HSE06 hybrid DFT run on trigonal CaLa2Mn3O9 (calcium lanthanum manganese oxide) in P-3c1 finished: sizes of the largest moments within atomic spheres (Mn) = 3.33 μB
HSE06 hybrid DFT run on monoclinic CuHg2F8 (copper mercury fluoride) in C2/m finished: sizes of the largest moments within atomic spheres (Cu) = 1.16 μB, sizes of the largest moments within atomic spheres (F) = 0.15 μB
HSE06 hybrid DFT run on tetragonal Co2Sc2O7 (cobalt scandium oxide) in I41/a finished: sizes of the largest moments within atomic spheres (Co) = 1.01 μB
HSE06 hybrid DFT run on Sr3ZnCoO6 in P-1 finished: sizes of the largest moments within atomic spheres (Co) = 1.03 μB
HSE06 hybrid DFT run on triclinic RbTlCuBr6 (rubidium thallium copper bromide) in P1 finished: sizes of the largest moments within atomic spheres (Cu) = 0.57 μB
HSE06 hybrid DFT run on clinopyroxene SrCoGe2O6 finished: sizes of the largest moments within atomic spheres (Co) = 2.65 μB
HSE06 hybrid DFT run on rhombohedral Sr2Fe3Sb(PO4)6 in R3 finished: sizes of the largest moments within atomic spheres (Fe) = 4.11 μB
HSE06 hybrid DFT run on Rb3Li2HgF8 in P-3m1 finished: sizes of the largest moments within atomic spheres (Hg) = 0.23 μB, sizes of the largest moments within atomic spheres (F) = 0.11 μB
HSE06 hybrid DFT run on Ba2CrTiO6 in I4/mmm finished: sizes of the largest moments within atomic spheres (Cr) = 1.71 μB
HSE06 hybrid DFT run on Fe2Ta2O7 in C2/m finished: sizes of the largest moments within atomic spheres (Fe) = 3.46 μB
HSE06 hybrid DFT run on rhombohedral Cd3MnCl8 (cadmium manganese chloride) in R-3m finished: sizes of the largest moments within atomic spheres (Mn) = 4.52 μB
HSE06 hybrid DFT run on tetragonal Mg14CoVO16 (magnesium cobalt vanadium oxide) in P4/mmm finished: sizes of the largest moments within atomic spheres (Co) = 2.61 μB, sizes of the largest moments within atomic spheres (V) = 2.19 μB